Computed values

* ordered ZnTe₀.₆S₀.₄ in I-4m2: DD-RSH-CAM with spin-orbit coupling theoretical energy gap 2.09 eV
* Cs₂SiS₃ in C2/m: r2SCANh theoretical energy gap 4.07 eV
* Mg3Al4Si3N10 in P1: DD-r2SCANH theoretical energy gap 6.43 eV
* Th₃In₂I₁₄ in C2: HSE06 hybrid DFT theoretical energy gap 2.88 eV
* La2CdZrO6 in P21/c: r2SCAN meta-GGA theoretical energy gap 4.50 eV
* ReTbSi₂ in Cmcm: DFT (PBE) (remark: 4f levels left out) theoretical energy gap 0.00 eV
* LuCsF₄ in P6₃/mmc: HSE06 hybrid DFT theoretical energy gap 8.56 eV
* IrCoBi₂Se₂ in P2₁: HSE06 hybrid DFT theoretical energy gap 0.87 eV